Simulation summary

[r²SCAN+rVV10] NiF2(110) (P42/mnm)/Ca4P2O(001) (I4/mmm) stack: work of separation W_sep = 0.862 J/m², shortest film–substrate distance = 2.26 Å, interface dipole = 1.99 eV
[r²SCAN+rVV10] Bi2Al4O9(100) (Pbam)/Nb2Se9(001) (P-1) stack: work of separation W_sep = 0.408 J/m², shortest film–substrate distance = 1.80 Å, interface dipole = -1.30 eV
[r²SCAN+rVV10] ScB2(11-20) (P6/mmm)/PtS(101) (P42/mmc) stack (remark: this method failed a lab check: work of separation): work of separation W_sep = 2.69 J/m²
[r²SCAN+rVV10] InP(111)A (F-43m)/Na3As(0001) (P63/mmc) stack, fit 2: work of separation W_sep = 0.983 J/m², shortest film–substrate distance = 2.67 Å, interface dipole = 2.22 eV
[r²SCAN+rVV10] Fm-3m YP(100) on Fm-3m Cu(111), fit 4: work of separation W_sep = 1.92 J/m², shortest film–substrate distance = 2.29 Å, work function of YP minus that of Cu = -0.946 eV
[r²SCAN+rVV10] SnS2(0001) (P-3m1)/WS2(0001) (P63/mmc) stack: work of separation W_sep = 0.267 J/m², shortest film–substrate distance = 3.45 Å, interface dipole = 0.0287 eV
[r²SCAN+rVV10] Pmc21 AlInN2(010) [wurtzite (10-10)] on R-3c Cr2O3(01-12): work of separation W_sep = 1.39 J/m², shortest film–substrate distance = 2.10 Å, interface dipole = -0.582 eV
[r²SCAN+rVV10] Pb(111)/MgO(110) stack (remark: this method failed a lab check: a work of adhesion's change between two substrates): work of separation W_sep = 0.930 J/m², work of adhesion (lesser of the work of separation and twice the metal surface energy) = 0.925 J/m², contact angle = 8.85 °; vs lab value: Pb on MgO: work of adhesion 0.57 J/m² ((100) face, solid metal particles, ultrahigh vacuum, adsorption calorimetry)